FrLi₃Po₂ (space group No. 12) by r2SCAN+rVV10 -> mean atomic volume 32.5 Å³ per atom
In₂Na₃O₆Rh (space group No. 12) by r²SCAN -> mean atomic volume 11.8 Å³ per atom
Br₆CaKPu (space group No. 163) by r2SCAN+U -> mean atomic volume 37.9 Å³ per atom
CaY2Rh9 (space group R-3m) by r²SCAN -> mean atomic volume 17.1 Å³ per atom
Hf2ZrCo3 (space group Cmmm) by r²SCAN -> mean atomic volume 16.1 Å³ per atom
GePtV₆ (space group No. 200) by r²SCAN -> mean atomic volume 13.6 Å³ per atom
Ca5Ga (space group P4/mmm) by r²SCAN -> mean atomic volume 36.4 Å³ per atom
Ca2Cu3AuGe4 (space group P-4m2) by r²SCAN -> mean atomic volume 18.0 Å³ per atom